First-principles data

- orthorhombic magnesium zinc platinum oxide (MgZnPtO$_4$) [Imma, No. 74]: AM05 hole effective mass (harmonic mean over directions) 1.684 mₑ
- tetragonal zirconium nickel silicide (Zr$_4$NiSi) [I422, No. 97]: HSE06 density of states within about 0.2 eV of the Fermi energy 0.823 states/eV per atom
- MgCu2SiS2Se2 [Fmm2]: r2SCAN Hill shear modulus 29.23 GPa, VRH Young's modulus 77.41 GPa, isotropic Poisson ratio (VRH) 0.324, speed of sound (longitudinal, polycrystalline) 5.212 km/s, v$_t$ (polycrystal) 2.657 km/s
- tetragonal intermetallic Zr$_2$AgAl [P4/mmm, No. 123]: PBEsol room-temperature resistivity 26.7 uOhm cm
- GaTa$_2$C MAX phase [P6$_3$/mmc, No. 194], -1.2% biaxial strain in the (0001) plane: WC density of states within about 0.2 eV of the Fermi energy 0.372 states/eV per atom
- orthorhombic niobium palladium silicide (Nb$_2$PdSi$_2$) [Immm, No. 71]: PET-OMat-S (machine-learned potential) (remark: without LO-TO splitting) highest Γ-point phonon frequency 476 cm-1
- tetragonal niobium ruthenium silicide (NbRu$_5$Si$_4$) [P4/mmm, No. 123]: rMS-RPBEl heat of formation -0.63 eV atom⁻¹
- tetragonal intermetallic NiCuSn$_4$ [P4/mmm, No. 123], +1.2% shear strain between [110] and [001]: AM05 density of states within about 0.2 eV of the Fermi energy 0.361 states/eV per atom, strain energy per atom 0.253 meV atom⁻¹, shear stress σ$_s$ 0.312 GPa
- orthorhombic magnesium yttrium gallium oxide (MgYGaO$_4$) [Imma, No. 74], on the lattice of MgScGaO4: HSE06 calculated E$_g$ (direct) 4.944 eV
- monoclinic intermetallic VAg$_4$ [C2/m, No. 12]: PBEsol speed of sound (longitudinal, polycrystalline) 4.265 km/s, v$_t$ (polycrystal) 2.121 km/s, Debye temperature from elastic constants 279.6 K
- ZrTiPt2Si2 [P-4m2]: r2SCAN+D3(BJ) calculated E$_g$ (direct) 1.362 eV
- trigonal cesium rubidium potassium arsenide (CsRb$_3$K$_2$As$_2$) [P3m1, No. 156], at 1 GPa: r2SCAN (remark: without LO-TO splitting) highest Γ-point phonon frequency 141 cm-1
- cubic intermetallic Ca$_2$AuBi [Fm$\bar{3}$m, No. 225]: PBEsol incompressibility 48 GPa
- orthorhombic intermetallic AgScZr$_2$ [Pmm2, No. 25]: optB88-vdW density of states within about 0.2 eV of the Fermi energy 1.177 states/eV per atom, mean Fermi velocity ⟨v$_F$⟩ 2.270 10⁵ m/s
- trigonal SSeSn2Te2 [P3m1], -2% biaxial strain in the (0001) plane: optB86b-vdW density of states within about 0.2 eV of the Fermi energy 0.382 states/eV per atom
- monoclinic barium strontium vanadium oxide (BaSrV$_2$O$_7$) [C2, No. 5]: vdW-DF2 hole effective mass (harmonic mean over directions) 3.336 mₑ, highest zone-center phonon frequency of the computed cell 849.9 cm-1
- orthorhombic Al$_4$SrBaS$_4$Se$_4$ [C222, No. 21], at 4 GPa: HSE06 lowest zone-centre optic mode frequency (negative when imaginary) 32.70 cm-1
- tetragonal calcium scandium selenide (CaSc$_2$Se$_4$) [I422, No. 97]: DD-r2SCANH calculated bandgap 2.57 eV
- hexagonal VMoS$_2$Se$_2$ [P$\bar{6}$m2, No. 187]: r2SCAN+D3(BJ) incompressibility 49 GPa
- Ca4Sn6AlZn [P1]: PBEsol density of states within about 0.4 eV of the Fermi energy 0.476 states/eV per atom, alloy formation enthalpy from the Cm parent compounds Ca$_2$Sn$_3$Al and Ca$_2$Sn$_3$Zn 0.042 meV atom⁻¹
- Ba4N2FI [R-3m]: HSE06 heat of formation -1.45 eV atom⁻¹
- trigonal B$_2$NP [P3m1, No. 156]: optB88-vdW V/N 9.1 Å3/atom
- orthorhombic Al$_2$SSe$_2$ [Imm2, No. 44]: r2SCAN (remark: without LO-TO splitting) highest Γ-point phonon frequency 491 cm-1
- Nb6GaBi [Pm-3]: HSE06 heat of formation -0.16 eV atom⁻¹
- orthorhombic lanthanum oxide (LaO) [Fddd, No. 70]: PBEsol density of states within about 0.4 eV of the Fermi energy 0.515 states/eV per atom
- Zr4N3 [Cmmm], on the lattice of Ti4N3: PBEsol total EPC strength λ 0.434, average distance an electron travels between collisions at 300 K 8.595 nm
- tetragonal vanadium nitride (VN) [I4$_1$md, No. 109]: LDA lowest zone-centre optic mode frequency (negative when imaginary) 307.6 cm-1
- tetragonal francium sodium selenide (FrNaSe) [P4/nmm, No. 129]: PBEsol V/N 33.6 Å3/atom
- hexagonal tungsten molybdenum tantalum carbide (WMoTaC$_3$) [P$\bar{6}$, No. 174], on the lattice of WMoCrC3: HSE06 (remark: without LO-TO splitting) highest Γ-point phonon frequency 771 cm-1
- tetragonal TiRb$_2$BrCl$_5$ [I4mm, No. 107]: LDA (remark: doubtful: it includes the strain energy of another functional's geometry) alloy formation enthalpy from the Fm$\bar{3}$m parent compounds Rb$_2$TiBr$_6$ and Rb$_2$TiCl$_6$ 3.169 meV atom⁻¹
- In2AlAs2Bi [Imm2]: r2SCAN heat of formation -0.27 eV atom⁻¹
- orthorhombic Al$_5$NAs$_4$ [Imm2, No. 44]: r2SCAN heat of formation -0.65 eV atom⁻¹